At the r2SCAN level, a (11-1)-oriented NiPtGe2 surface (P21/m) (spin polarization neglected) shows a workfunction of 4.80 eV.
At the r2SCAN level, a (31-1)-oriented Zr2CuGe2 surface (C2/m) shows a workfunction of 4.18 eV.
According to r2SCAN, the (0001) surface of La2N (R-3m) has a workfunction of 3.52 eV.
According to r2SCAN, a (0001)-oriented Zr3Ta2Ga3 surface (P63/mcm) has a workfunction of 3.59 eV.
At the r2SCAN level, a (201)-oriented BaRh3Sb2 surface (C2/m) shows a workfunction of 2.34 eV.
According to PBEsol, a (101)-oriented MgHg2 surface (I4/mmm) has a workfunction of 4.28 eV.
According to r2SCAN, a (110)-oriented NiRh3Zn4 surface (P4/mmm) (spin polarization neglected) has a workfunction of 4.83 eV.
According to r2SCAN, the (101) surface of FeCo2B (Pnma) has a workfunction of 4.34 eV.
At the PBEsol level, a (112)-oriented Ti3Pd5 surface (P4/mmm) shows a workfunction of 4.12 eV.
At the r2SCAN level, a (001)-oriented NdCoSi2 surface (Cmcm) (spin polarization neglected) shows a workfunction of 3.90 eV.
At the r2SCAN level, a (01-12)-oriented Li2CuZn2 surface (R-3m) shows a workfunction of 2.89 eV.
At the r2SCAN level, a (01-15)-oriented PrMg2Ni9 surface (R-3m) shows a workfunction of 3.71 eV.
According to r2SCAN, a (11-20)-oriented YMg2Au3 surface (P-3m1) has a workfunction of 3.78 eV.
At the r²SCAN+rVV10 level, a (10-10)-oriented Th2ReAl3 surface (P63/mmc) shows a workfunction of 3.15 eV.
At the r2SCAN level, a (310)-oriented CaNi4Sn2 surface (I4/mcm) (spin polarization neglected) shows a workfunction of 4.13 eV.
According to r2SCAN, a (10-12)-oriented Nb2CP MAX phase surface has a workfunction of 3.50 eV.
At the r2SCAN level, the (101) surface of L10 MnGa (P4/mmm) shows a workfunction of 4.54 eV.
At the r²SCAN+rVV10 level, a (110)-oriented LiMgPdSb surface (F-43m) shows a workfunction of 3.71 eV.
At the r²SCAN+rVV10 level, the (110) surface of tetragonal WSi2 (I4/mmm) shows a workfunction of 4.29 eV. Experiment gives WSi2 (I4/mmm) a work function of 4.62 eV.
According to r2SCAN, the (201) surface of ThFe3Al2 (Cmmm) has a workfunction of 3.77 eV.
According to r2SCAN, a (31-3)-oriented Ni5Ge3 surface (C2/c) (spin polarization neglected) has a workfunction of 4.83 eV.
At the r2SCAN level, a (31-1)-oriented Rh5Pt2 surface (C2/m) shows a workfunction of 5.31 eV.
At the r2SCAN level, a (001)-oriented FeCo4Ga3 surface (P4/mmm) shows a workfunction of 4.46 eV.
According to r2SCAN, the (023) surface of Zr4GeN2 (Cmcm) has a workfunction of 3.39 eV.